Calculated properties

When HgCrTeO6 (C2/c) is calculated with DFT (r2SCAN), the effective electron mass in the b direction is 7.4 m₀, the electron eff. mass (15° off the (100) normal) is 14 m₀ and the electron effective mass at 15° from the c axis is 48 m₀.